DFT results

Formula & Symmetry & Theory & Result \\
\hline
MnIn5Br8 & R3m & r²SCAN+U+rVV10 & conduction-band density-of-states effective mass 0.41 m_e; effective conduction band density of states (300 K) 6.5e+18 cm^-3; CB1–CB2 separation within the CBM spin channel 2.06 eV; energy of the opposite-spin conduction band minimum above the CBM 1.91 eV; effective mass (holes) 5.8 m_e; m$_{dh}$* 6.6 m_e \\
Na$_{4}$Al$_{3}$Ta(PO$_{4}$)$_{6}$ & P1, triclinic & r2SCAN & mean Bader basin volume V$_{Bader}$ of Na 8.5 Å3; mean Bader basin volume V$_{Bader}$ of Al 3.2 Å3; mean Bader basin volume V$_{Bader}$ of Ta 8.8 Å3; mean Bader basin volume V$_{Bader}$ of P 2.7 Å3; mean Bader basin volume V$_{Bader}$ of O 15.6 Å3 \\
Li4CrPaO6 & C2 & r²SCAN+U & net magnetic moment μ 0.00 Bohr magnetons per atom \\
PdAg4 & C2/m & r2SCAN & mean Bader basin volume V$_{Bader}$ of Pd 17.5 Å3; mean Bader basin volume V$_{Bader}$ of Ag 16.7 Å3 \\
Ag$_{2}$CdPdCl$_{6}$ & P1, triclinic & r²SCAN+rVV10 & hole mass m$_{h}$ at 16 degrees from [1$\bar{1}$0] 1.9 m_e; hole mass 14° off the ab-plane normal 8.1 m_e; hole mass m$_{h}$ at 11 degrees from [110] 10 m_e \\
YPdZn & C2/m, monoclinic & r2SCAN & formation energy from the elements -0.72 eV/atom \\
K$_{2}$AgPu$_{3}$O$_{12}$ & R$\bar{3}$m, rhombohedral & r²SCAN+U & size of the spin moment per plutonium atom with spin-orbit interaction included 0.99 μB; total spin moment (SOC included) 0.97 μB per formula unit \\
FeBe$_{4}$Si & F$\bar{4}$3m, cubic & HSE06 & calculated smallest direct band-gap energy E$_{g}$,dir 1.44 eV; calculated fundamental gap including spin–orbit effects 1.24 eV \\
TeSe & I4/mmm, tetragonal & r²SCAN+rVV10 & ε$_{2}$ at 3 eV excluding the intraband (Drude) term 3.0; ε$_{2}$ at 5 eV excluding the intraband (Drude) term 0.82 \\
Cr$_{3}$AlC & Pm$\bar{3}$m, cubic & r2SCAN & mean Bader basin volume V$_{Bader}$ of Cr 12.2 Å3; mean Bader basin volume V$_{Bader}$ of Al 14.0 Å3; mean Bader basin volume V$_{Bader}$ of C 10.7 Å3 \\
Cu8Zn2Ga & Immm & r2SCAN & ε$_{2}$ at 3 eV excluding the intraband (Drude) term 7.3; ε$_{2}$ at 5 eV excluding the intraband (Drude) term 6.0 \\
PdPt$_{3}$ & Pm$\bar{3}$m, cubic & r2SCAN & bulk elastic modulus 240 GPa \\